Simulation summary

Q: What does MACE-MPA-0 (machine-learned potential) give for Fe3Co3Pd4 (P3m1, No. 156)?
A: The lowest q = 0 optical phonon frequency ν_opt (minus sign if imaginary) is 27.49 1/cm.

Q: What does rigid-ion Morse (force field) give for Sc2Sn2O7 (C2/m, No. 12)?
A: The lowest q = 0 optical phonon frequency ν_opt (minus sign if imaginary) is 35.31 1/cm.

Q: What does MACE-MPA-0 (machine-learned potential) give for LaAgN (P4/nmm, No. 129) (remark: doubtful: it relaxed to a cell whose proportions differ from the given one's by over 8%)?
A: The lowest q = 0 optical phonon frequency ν_opt (minus sign if imaginary) is 23.76 1/cm.

Q: What does PBEsol give for IrPd7 (Fm-3m, No. 225)?
A: The lowest q = 0 optical phonon frequency ν_opt (minus sign if imaginary) is 104.1 1/cm.

Task: estimate the MACE-MPA-0 (machine-learned potential) result for ZrNb2Mn3 (I4/mmm, No. 139).
Answer: lowest q = 0 optical phonon frequency ν_opt (minus sign if imaginary) 83.88 1/cm

Task: estimate the MACE-MPA-0 (machine-learned potential) result for iron palladium (R-3m, No. 166).
Answer: lowest q = 0 optical phonon frequency ν_opt (minus sign if imaginary) 102.0 1/cm

Q: What does MACE-MPA-0 (machine-learned potential) give for K5CoSeO2 (P4/mmm)?
A: The lowest q = 0 optical phonon frequency ν_opt (minus sign if imaginary) is 56.72 1/cm.

Task: estimate the PBEsol result for zinc metastannate (R32, No. 155).
Answer: lowest q = 0 optical phonon frequency ν_opt (minus sign if imaginary) 95.05 1/cm

Task: estimate the SevenNet-0 (machine-learned potential) result for Na2Ge4O9 (Pca21).
Answer: lowest q = 0 optical phonon frequency ν_opt (minus sign if imaginary) 36.57 1/cm

Task: estimate the PET-OMat-S (machine-learned potential) result for Fe4CoPt3 (P4/mmm, No. 123).
Answer: lowest q = 0 optical phonon frequency ν_opt (minus sign if imaginary) 53.64 1/cm

Q: What does PBEsol give for PdO2F (C222_1, No. 20)?
A: The lowest q = 0 optical phonon frequency ν_opt (minus sign if imaginary) is 117.5 1/cm.

Task: estimate the PET-OMat-S (machine-learned potential) result for In3Al2N3P2 (Cm).
Answer: lowest q = 0 optical phonon frequency ν_opt (minus sign if imaginary) 71.17 1/cm